Computed values

r²SCAN run on Ru2ZnGa2 (P4/mbm) finished: ρλ along the worst axis = 282 ×10⁻¹⁶ Ω m²
r²SCAN run on Ag3Ga7 (C2/m) finished: mean atomic volume = 17.5 Å³/atom
r2SCAN+rVV10 run on CuAu2InO6 (C2/c) finished: calculated direct band gap deformation potential ∂E_g,dir/∂ln V = 3.10 eV, bulk modulus B = 62.0 GPa
r²SCAN run on ScAsO3 (R3m) finished: basal-plane hole effective mass = 1.8 m0, hole effective mass along the c axis = 6.0 m0